{"formula": "tetragonal Ca-Pt-Ga-Sn compound Ca2Pt4GaSn3", "sg": "P-4m2", "xc": "r2SCAN", "crystal density [g/cm3]": 9.97}
{"formula": "monoclinic Sc-Ru-In compound Sc4RuIn", "sg": "C2/c", "xc": "r2SCAN", "crystal density [g/cm3]": 4.78}
{"formula": "LiTaSiO5", "sg": "C2/c", "xc": "r2SCAN", "crystal density [g/cm3]": 5.14}
{"formula": "MgNiF6", "sg": "R-3m", "xc": "r2SCAN+U+rVV10", "remark": "elastically unstable", "crystal density [g/cm3]": 3.04}